First-principles data

r2SCAN meta-GGA run on Mo in Ag at 850 K finished: segregation free energy at grain boundaries (ΔF_seg) = -0.052 eV, segregation energy at the most favorable site = -0.066 eV, solute misfit volume = 1.727 Å³
HSE06 + spin-orbit coupling run on GaPSb (18.75% Sb)/GaP (substrate: GaP(001)) finished: CBM of GaP relative to GaP₀.₈₁₂₅Sb₀.₁₈₇₅ = 0.139 eV, VBM of GaP₀.₈₁₂₅Sb₀.₁₈₇₅ relative to GaP = 0.639 eV, computed bandgap of GaP₀.₈₁₂₅Sb₀.₁₈₇₅ = 1.440 eV, computed bandgap of GaP = 2.218 eV
r2SCAN+rVV10 run on P63/m Si3N4(11-20) on P212121 BaSiO3(001) finished: work per unit area to separate the interface into two free surfaces = 1.94 J/m², shortest nearest-neighbour distance across the interface = 1.68 Å, interface dipole = 2.60 eV
r2SCAN with HSE06 band edges run on PtIn2 on AlAs(001) (remark: this method failed its lab check) finished: n-type barrier height = 1.01 eV, p-type barrier height = 0.99 eV